crystal	space group	system	theory	remark	band gap by r2SCAN+U, with its own U and no V [eV]
CoLiF$_{4}$	No. 109	element: Co	r2SCAN+U (U by linear response)	-	3.13
ReVF$_{6}$	No. 148	element: V	r2SCAN+U (U by linear response)	-	4.13
CrK$_{2}$F$_{5}$	No. 123	element: Cr	r2SCAN+U (U by linear response)	-	5.47
FeClF$_{2}$	No. 136	element: Fe	r2SCAN+U (U by linear response)	-	2.75
Mn$_{2}$TbSmO$_{6}$	No. 31	element: Mn	r2SCAN+U (U by linear response)	4f levels left out	0.69